| compound | system | functional | remark | activation barrier from the separately adsorbed reactants [eV] |
|---|---|---|---|---|
| CH$_{2}$CO* + O* → CHCO* + OH* on Rh(111) | - | optB88-vdW//rev-vdW-DF2 | the same calculation in rev-vdW-DF2 missed its lab check; a lower path, on which other bonds change too, may exist | 1.45 |
| reaction Mo(CH2CHCH2)Cp(CO)2* + O* → Mo(cyclo[CCHCHCHCH])(CH2CHCH2)(CO)2* + OH* on Mo(321) | - | RPBE//rev-vdW-DF2 | the barrier may be far too high, as the path may not begin at the reactant's lowest pose | 3.07 |
| the reaction RuCl2(CO)3* + Zn(C2H5)* → Zn(C2H5)Cl* + RuCl(CO)3* on Ru(0001) | - | rev-vdW-DF2 | this method missed its lab check; only an estimate, as no saddle converged; a reactant or product has no intact minimum | 0.97 |
| surface reaction TiF$_{4}$* + H* ⟶ TiF$_{3}$* + HF* on the N/Ti-terminated TiN(100) slab | - | optB88-vdW//rev-vdW-DF2 | the same calculation in rev-vdW-DF2 missed its lab check; freeing the products takes more than this barrier; a reactant or product has no intact minimum | 2.28 |
| the reaction Co(tmeda)Cl2* + Al(CH3)3* → Co(tmeda)Cl* + Al(CH3)3Cl* on Al/Co-terminated CoAl(110) | tmeda: tetramethylethylenediamine | r²SCAN+rVV10//rev-vdW-DF2 | the same calculation in rev-vdW-DF2 missed its lab check; the energy of spin polarization is rev-vdW-DF2's; the program warned about an electronic state; may be too high, as its change with spin is borrowed; only an estimate, as no saddle converged; the slab's lower magnetic state isn't used; further bonds break past the saddle | 1.60 |
| Al(C$_{2}$H$_{5}$)$_{3}$Cl* + ScCl$_{2}$* → Al(C$_{2}$H$_{5}$)$_{2}$Cl* + Sc(C$_{2}$H$_{5}$)Cl$_{2}$* step on the (111) surface of Al$_{3}$Sc with mixed Al/Sc termination | - | RPBE//rev-vdW-DF2 | the saddle is only one stage's, and another may be higher; DFT didn't follow the whole path | 0.29 |
| Langmuir–Hinshelwood reaction between Mo(OH)N* and H* giving MoN* and H$_{2}$O* on Mo/N-terminated beta-Mo$_{2}$N(001) | - | RPBE//rev-vdW-DF2 | the program warned about an electronic state; the saddle is only one stage's, and another may be higher; DFT didn't follow the whole path | 2.07 |
| reaction H$_{2}$* + Cl* → HCl* + H* on Ir(111) | - | r²SCAN+rVV10//rev-vdW-DF2 | the same calculation in rev-vdW-DF2 missed its lab check; only an estimate, as no saddle converged | 0.28 |
| the reaction Cu(hfac)(vtms)* + O* → Cu(CF3C(O)CC(CF3)O)(vtms)* + OH* on Cu(111) | hfac: hexafluoroacetylacetonate, vtms: vinyltrimethylsilane, SiC5H12 | optB88-vdW//rev-vdW-DF2 | the same calculation in rev-vdW-DF2 missed its lab check | 1.46 |
| the reaction TiCpCl3* + H* → TiCl3* + CpH* on Si-terminated C54-TiSi2(111) | - | optB88-vdW//rev-vdW-DF2 | the same calculation in rev-vdW-DF2 missed its lab check; the path may rise further; only an estimate, as no saddle converged | 2.05 |
| conversion of RhCl(CO)$_{2}$* + Al* to Rh(CO)$_{2}$* + AlCl* over RhAl(110) with a mixed Al–Rh termination | - | rev-vdW-DF2 | this method missed its lab check; close to its periodic image, so may depend on the cell's size | 0.31 |
| the reaction H2* + I* → HI* + H* on Si-terminated Mo3Si(110) | - | optB88-vdW//rev-vdW-DF2 | the same calculation in rev-vdW-DF2 missed its lab check; the top lies below the separated reactants or products | 1.09 |